Calculated properties

| crystal | symmetry | theory | result |
|---|---|---|---|
| YAgCdCl₆ | #163 | r²SCAN+rVV10 | average Bader volume per Ag atom 19.7 Å^3; average Bader volume per Y atom 13.9 Å^3; average Bader volume per Cd atom 15.7 Å^3; average Bader volume per Cl atom 29.8 Å^3 |
| NaYSiO4 | Pnma | r²SCAN | average Bader volume per Na atom 8.3 Å^3; average Bader volume per Y atom 12.9 Å^3; average Bader volume per Si atom 2.8 Å^3; average Bader volume per O atom 16.9 Å^3 |
| Sc5CP2 | Pbam | r²SCAN | average Bader volume per Sc atom 12.4 Å^3; average Bader volume per C atom 19.4 Å^3; average Bader volume per P atom 27.5 Å^3 |
| BiInF₄ | #141 | r²SCAN | average Bader volume per Bi atom 17.3 Å^3; average Bader volume per In atom 26.3 Å^3; average Bader volume per F atom 14.8 Å^3 |
| Sc₂Ni₂Rh₄B | #139 | r²SCAN | average Bader volume per Sc atom 9.6 Å^3; average Bader volume per Ni atom 12.6 Å^3; average Bader volume per Rh atom 17.3 Å^3; average Bader volume per B atom 6.3 Å^3 |
| Ag₃Al | #146 | r²SCAN | average Bader volume per Ag atom 18.7 Å^3; average Bader volume per Al atom 10.9 Å^3 |
| V₄O₇F₅ | #5 | r²SCAN+U | average Bader volume per V atom 6.5 Å^3; average Bader volume per O atom 14.1 Å^3; average Bader volume per F atom 13.3 Å^3 |
| SeS₂ | #1 | r²SCAN+rVV10 | average Bader volume per Se atom 31.2 Å^3; average Bader volume per S atom 26.1 Å^3 |
| Rb₂CdSiO₄ | #20 | r²SCAN | average Bader volume per Rb atom 24.1 Å^3; average Bader volume per Cd atom 15.3 Å^3; average Bader volume per Si atom 2.9 Å^3; average Bader volume per O atom 16.2 Å^3 |
| Ti₂WMoC₃ | #8 | r²SCAN | average Bader volume per Ti atom 8.4 Å^3; average Bader volume per W atom 15.3 Å^3; average Bader volume per Mo atom 14.5 Å^3; average Bader volume per C atom 10.8 Å^3 |
| Ti₂Pd₉Al | #123 | r²SCAN | average Bader volume per Ti atom 9.5 Å^3; average Bader volume per Pd atom 16.6 Å^3; average Bader volume per Al atom 7.8 Å^3 |
| Cs₂GaTiBr₆ | #71 | r²SCAN+U+rVV10 | average Bader volume per Cs atom 39.7 Å^3; average Bader volume per Ga atom 20.3 Å^3; average Bader volume per Ti atom 10.4 Å^3; average Bader volume per Br atom 37.9 Å^3 |